According to r²SCAN, IrAlSi (C2/m) has an average volume per atom of 14.9 Å3/atom.
According to HSE06, Cu2O (Pn-3m) has a calculated direct band gap of 1.96 eV, a volumetric mass density of 6.06 g/cc and an energy relative to the most stable decomposition products of -14 meV per atom. Experiment gives it a band gap of 2.17 eV (0 K, direct) and a density of 6 g/cm³ (cubic, 298 K).
According to r²SCAN+rVV10, SnBiAsTe (R-3m) has an average volume per atom of 28.9 Å3/atom.
According to r²SCAN, TlV₂NSe₂ (P4/mmm) has a volumetric mass density of 6.85 g/cc, an energy relative to the most stable decomposition products of 71 meV per atom, a cohesive energy E_c of 4.46 eV atom⁻¹ and an electronic density of states at the Fermi level N(E_F) of 0.35 per eV per atom.